Calculations on an O atom (bonded to 3 In; 2.86 Å from the defect) at an O vacancy holding one H (charge +1; as H on metal; the missing O was bonded to 1 In and 2 Ga; nearest metals In at 1.6 Å, Ga at 1.9 Å, Ga at 3.2 Å, In at 3.2 Å and Ga at 3.3 Å) in amorphous InGaO_x (In/Ga = 2/1) with r2SCAN (remark: such values missed their lab check; a learned potential made the glass; includes a lasting rearrangement of the glass) yield a quadrupole coupling C_Q of ¹⁷O of 4.65 MHz and a field-gradient asymmetry η of 0.33.

With r2SCAN-D4//ωB97X-D3(BJ), we obtain for the oxidative addition Rh(CH₂CHCH₂)(CO)(g) + CH₃OH(g) → RhH(CH₂CHCH₂)(CH₃O)(CO)(g) (remark: the same calculation in ωB97M-V missed its lab check on transition metals' reaction enthalpies) a reaction enthalpy at 298 K of -21.5 kJ/mol.